ordered In2S0.5Se0.5 (space group C2/m, #12) by r2SCAN+rVV10 → N(E) within ~0.2 eV of EF 0.293 states/eV per atom, modulus of rigidity (Hill average) 18.38 GPa, polycrystalline Young's modulus (Hill) 47.30 GPa, Voigt-Reuss-Hill Poisson ratio ν_VRH 0.287, polycrystalline longitudinal sound velocity 3.165 km s⁻¹, polycrystalline transverse sound velocity 1.731 km s⁻¹
ZnNa2SiS4 (space group I-4, #82) by PBEsol → elastic constant C33 31.02 GPa, elastic constant C44 22.45 GPa, Voigt-Reuss-Hill Poisson ratio ν_VRH 0.383, polycrystalline longitudinal sound velocity 4.357 km s⁻¹, polycrystalline transverse sound velocity 1.898 km s⁻¹, Debye temperature from elastic constants 228.8 K
ordered CoGa0.5Al0.5 (space group P4/mmm, #123) by r2SCAN → room-temperature resistivity 5.0 μΩ·cm
ErOF (space group P4/nmm) by SOGGA (remark: doubtful: it includes the strain energy of another functional's geometry) → formation energy from the elements -3.56 eV per atom